First-principles data

- GdMg2Tl5 intermetallic (#123): r²SCAN average volume per atom 26.6 Å^3/atom